Computed values

Crystal; Symmetry; System; Theory; Result; experimental value
Ag2 Al1 Pd2; No. 139; +1.5% shear strain between [100] and [001]; DFT (r2SCAN); "DOS within ~0.2 eV of EF 0.250 states/eV per atom; E_strain 0.641 meV per atom; shearing stress (τ) 0.911 GPa"; -
ordered Zr₀.₅Hf₀.₅Zn₂; No. 216; -; DFT-PBEsol; volume per atom 15.9 Å³ per atom; -
Cd1 Cu2 Se1 Sn1 Te3; No. 8; -; DFT (LDA); computed Eg 0.00 eV; -
In2Ga3As2Sb3; Imm2; -; DFT-PBEsol; volume per atom 28.4 Å³ per atom; -
Hg2Zn3S2Te3; R3m; +1% biaxial strain in the (10-10) plane; PET-OMat-S (machine-learned potential); "E_strain 1.237 meV per atom; direction-averaged in-plane stress σip (positive for tension) 0.726 GPa"; -
Ca1 O1; No. 194; +1.5% biaxial strain in the (0001) plane, other dimensions held; DFT (LDA); computed Eg 2.93 eV; unstrained Ca1 O1 (Fm-3m): band gap = 6.9 eV (direct, optical)
Mg3ZnGe2O8; P-3m1; -; DFT-PBEsol; static dielectric constant ε0 10.8; -
NaBSiS4; I-4; -; DFT-PBEsol; bulk modulus K 44 GPa; -
K2 Mg1 S1 Te2 Zn1; No. 8; -; PET-OMat-S (machine-learned potential); lowest ω_opt(Γ) (< 0 if imaginary) 55.44 1/cm; -
Al1 S4 Tl1 Zn1; No. 82; -; HISS; computed minimum direct band gap 2.815 eV; -
monoclinic SrC₂; -; -; hybrid DFT (HSE06); computed minimum direct band gap 3.810 eV; -
V2Fe; P-3m1; -; r2SCAN-L; volume per atom 12.0 Å³ per atom; -
Al1 V3; No. 223; -; GAM; "DOS within ~0.2 eV of EF 1.414 states/eV per atom; spin polarisation near the Fermi level -20.06 %; maximum local spin moment 0.473 μB"; -
Pt2 Rh1 Zn1; No. 12; -; DFT (r2SCAN); "lattice parameter a 5.519 Å; b lattice parameter 7.570 Å; cell length c 2.748 Å; mass density 16.16 g cm⁻³; average nearest-neighbor distance ⟨dNN⟩ 2.713 Å; mean bond length at the Zn site for 12-fold coordination 2.728 Å"; -
Cd1 Mg1 O5 Zn3; No. 44; -; DFT-PBEsol; computed minimum direct band gap 0.579 eV; -
B2 O6 Pt1 Sr1; No. 148; -; hybrid DFT (HSE06); computed Eg 4.05 eV; -